bare a-InGaZnO$_{4}$, surface In atom (bonded to 5 O; 3.6 Å below the adsorbate-free surface's top heavy atom) beside reacted (3-dimethylaminopropyl)dimethylindium (split into C6H15InN (on O) and CH3 (on In)), adsorption density 0.86 nm⁻² by r2SCAN on r2SCAN+rVV10 geometries (remark: one small patch, and a learned potential made the glass; other products may be lower) => initial-state Bader charge of In (no core hole) 1.92 e, Bader atomic charge q(In) in the core-hole final state, hole charge counted 2.33 e
InP (indium(III) phosphide), missing phosphorus atom, charge -1, atom: In with 3 P at 2.59 to 2.74 Å and 1 In at 3.04 Å, 2.2 Å from the defect by r²SCAN (remark: the vacancy's electrons may be shared out unevenly) => ground-state partial charge on indium from Bader analysis 0.58 e, Δq$_{Bader}$(In) relative to the pristine bulk -0.24 e
hexagonal GaN (gallium(III) nitride) [P6$_{3}$mc], substitutional In on the Ga site at the (10$\bar{1}$0) IDB*, defect charge of 0 by r²SCAN => Bader charge on In at the site closest to the fault plane 1.58 e, shortest interatomic distance from In at the site adjacent to the fault plane (closest site) 2.083 Å, Bader charge on In in the bulk-like region far from the fault 1.58 e, In nearest-neighbour distance far from the fault plane 2.103 Å, ΔV$_{rel}$ at a site remote from the fault plane 7.5 Å^3
In interstitial in a-Al$_{3}$O$_{3}$N, total cell charge +1, mean over cells of the lowest-energy site by r²SCAN (remark: a learned potential made the glass) => In Bader charge 0.74 e, net spin moment 0 μB
one In atom on an ideal, vacancy-free hexagonal bilayer SiO$_{2}$ film (free-standing), adatom at its binding site by r2SCAN+rVV10 => In Bader charge 0.09 e, Hirshfeld spin moment of In 0.83 μB, net spin moment 1 μB, nearest-neighbor In–O distance 3.17 Å, nearest-neighbor In–Si distance 3.76 Å
dimer-reconstructed Si$_{0.5}$Ge$_{0.5}$(100) bearing OH on Si and H on Ge in all dimers, in an alternating left-right pattern along the row, In atom (in C2H6In; bonded to 2 C, and to O and Ge of the surface) of reacted InMe3 (split into C2H6In (on Ge and O) and CH3 (on Si)), adsorption density 0.82 nm⁻² by r2SCAN on r2SCAN+rVV10 geometries (remark: one random arrangement of the alloy; other products may be lower) => initial-state Bader charge of In (no core hole) 1.09 e, Bader atomic charge q(In) in the core-hole final state, hole charge counted 1.29 e, Bader electrons gained by the adsorbate upon core-hole creation (overestimates the charge transfer) 0.53
c-indium sesquioxide, aluminum substitutional on indium paired with an interstitial hydrogen atom, q = +1, In site (6 × O, 2.18 Å) by r²SCAN => Bader atomic charge at a single In site (distance to defect centre: 2.9 Å) 1.92 e, Bader atomic charge at a single O site (distance to defect centre: 2.9 Å) -1.30 e, Bader atomic charge at a single O site (distance to defect centre: 3.0 Å) -1.40 e, mean Bader charge per atom for 2 In atoms lying 3.1 Å from the defect center 1.92 e, Bader atomic charge at a single O site (distance to defect centre: 3.3 Å) -1.28 e, Bader atomic charge at a single In site (distance to defect centre: 3.3 Å) 1.91 e
In interstitial in a-Ti$_{42}$C$_{17}$N$_{41}$, relaxed from the largest voids, site-averaged by r²SCAN (remark: a learned potential made the glass) => electrons lost by In at its resting site (Bader analysis) 0.73 e, Bader volume of In at its equilibrium site 19.0 Å^3, m_In at the local minimum 0.0 μB, minimum interatomic distance to In at its resting site 2.28 Å
one In atom on suspended single-layer 1H-WSe$_{2}$ containing one W vacancy, as adsorbed, bottom-side approach by r2SCAN+rVV10 => In Bader charge 0.63 e, Hirshfeld spin moment of In 0.01 μB, net spin moment 1 μB, nearest-neighbor In–Se distance 2.86 Å
silanol-terminated α-quartz SiO$_{2}$(0001) slab (geminal SiOH: 9.7 nm⁻²), In atom (bonded to 3 C, and to O of the surface) of intact adsorbed InMe3, adsorption density 0.70 nm⁻² by r2SCAN on r2SCAN+rVV10 geometries => initial-state Bader charge of In (no core hole) 1.26 e, Bader atomic charge q(In) in the core-hole final state, hole charge counted 1.63 e, Bader electrons gained by the adsorbate upon core-hole creation (overestimates the charge transfer) 0.10
hexagonal Co (cobalt metal) [P6$_{3}$/mmc], decohesion at a (0001) layer of indium atoms substituting for cobalt, indium sheet concentration 4.78/nm², equivalent to 1 in every 4 primitive planar cells, neutral supercell, split at an interlayer distance of 1.98 Å and then relaxed, In on the exposed face by GGA-PBEsol => net Bader charge of indium 0.30 e, shortest In-Co interatomic distance 2.609 Å, height h_In above the highest host surface atom 0.88 Å, atomic magnetic moment of indium 0.08 μB
single In atom on S-deficient freestanding monolayer 1H-MoS$_{2}$, two neighbouring S atoms removed from the top surface, at the site where it settles coming from above by r2SCAN+rVV10 => In Bader charge 0.56 e, Hirshfeld spin moment of In 0.01 μB, net spin moment 1 μB, nearest-neighbor In–S distance 3.12 Å, nearest-neighbor In–Mo distance 3.37 Å
beta-gallia, indium substitutional on gallium paired with the gallium self-interstitial, charge +1, on the Ga site with 6 O at 1.94 to 2.07 Å, atom: In with 6 O at 2.09 to 2.22 Å, part of the defect by r²SCAN => ground-state partial charge on indium from Bader analysis 1.98 e
CuAu-type In$_{0.5}$Ga$_{0.5}$As, carbon substitutional on arsenic paired with a carbon substitutional on arsenic, alternating In and Ga (001) planes (real alloy largely random), charge state +2 by r²SCAN (remark: leaves out electrons in basins with no nucleus) => Bader atomic charge at a single In site (distance to defect centre: 1.5 Å) 0.54 e, Bader atomic charge at a single In site (distance to defect centre: 2.9 Å) 0.81 e, Bader atomic charge at a single Ga site (distance to defect centre: 2.9 Å) 0.82 e, Bader atomic charge at a single In site (distance to defect centre: 3.4 Å) 0.55 e, Bader atomic charge at a single As site (distance to defect centre: 3.5 Å) -0.66 e, mean Bader charge per atom for 2 As atoms lying 3.8 Å from the defect center -0.69 e
excess In atom dissolved in methylated organosilicate (SiCOH), one –CH3 per Si, +1 charge state, average over supercells by r²SCAN (remark: the glass is a bond-switching model) => Bader net charge q$_{B}$ of In at the top of the migration barrier 0.88 e, total magnetic moment at the transition state of migration 0 μB, NN distance of In (migration transition state, TS) 2.52 Å, E$_{strain}$ of the glass (transition state of migration) 0.69 eV
cubic NiAl (nickel monoaluminide) [Pm$\bar{3}$m], indium substitutional on nickel by r²SCAN => net Bader charge of indium -1.00 e, atomic magnetic moment of indium 0.0 μB, V$_{rel}$ 13.7 Å^3, shortest In-Al interatomic distance 2.66 Å, shortest In-Ni interatomic distance 2.84 Å
adsorbate-free Ru (0001) facet, In atom (in CH3In; bonded to C, and to 3 Ru of the surface) of reacted InMe3 (split into CH3In (on Ru) and 2 × CH3 (on Ru)), adsorption density 0.99 nm⁻² by r2SCAN on r2SCAN+rVV10 geometries (remark: other products may be lower) => initial-state Bader charge of In (no core hole) 0.67 e, Bader atomic charge q(In) in the core-hole final state, hole charge counted 0.59 e, Bader electrons gained by the adsorbate upon core-hole creation (overestimates the charge transfer) 1.06
In interstitial in a-Si$_{2}$N$_{2}$O, +1 charge state, average over supercells by r²SCAN (remark: a learned potential made the glass) => Bader net charge q$_{B}$ of In at the top of the migration barrier 1.16 e, total magnetic moment at the transition state of migration 0 μB, NN distance of In (migration transition state, TS) 2.08 Å, E$_{strain}$ of the glass (transition state of migration) 4.94 eV
one In atom on a free-standing 1H-MoSe$_{2}$ sheet with a MoSe3 vacancy complex cut from the top side, three Se neighbours of the missing Mo being absent, at the site where it settles coming from above by r2SCAN+rVV10 => In Bader charge 0.49 e, Hirshfeld spin moment of In 0.06 μB, net spin moment 1 μB, nearest-neighbor In–Mo distance 3.25 Å
additional indium atom in an amorphous SiOCN matrix containing 11% hydrogen, +1 charge state, average over supercells by r²SCAN (remark: the glass is a bond-switching model) => Bader charge of In at the start of migration 0.91 e, net spin moment at the start of migration 0 μB, distance between In and the closest neighboring atom in the initial configuration for migration 2.46 Å, lattice strain energy of the amorphous network before the migration jump 1.09 eV
gaseous indium tribromide (InBr3), In atom (bonded to 3 Br), in the isolated-molecule limit by r2SCAN on r2SCAN+rVV10 geometries => initial-state Bader charge of In (no core hole) 1.38 e, Bader atomic charge q(In) in the core-hole final state, hole charge counted 1.66 e
one In atom on free-standing monolayer 1T-SnS2 with two S vacancies, one in each face and as close as they can be, where it lands by r2SCAN+rVV10 => In Bader charge 0.65 e, Hirshfeld spin moment of In 0.03 μB, net spin moment 1 μB, nearest-neighbor In–S distance 2.82 Å
tetragonal TiAl$_{3}$ (titanium trialuminide) [I4/mmm], vacancy-assisted indium migration, on the Al sublattice, in a pair with one Al vacancy by r²SCAN => Bader charge on In at the saddle point -1.03 e, transition-state indium magnetic moment 0.0 μB, relaxation volume ΔV$_{rel}$ at the transition state 5.3 Å^3, minimum In-Al distance at the transition state 2.75 Å, minimum In-Ti distance at the transition state 2.87 Å
one In adatom on free-standing monolayer 1T-PtSe$_{2}$ with one Pt vacancy, as adsorbed, bottom-side approach by r2SCAN+rVV10 => In Bader charge 0.57 e, Hirshfeld spin moment of In 0.02 μB, net spin moment 1 μB, nearest-neighbor In–Pt distance 2.91 Å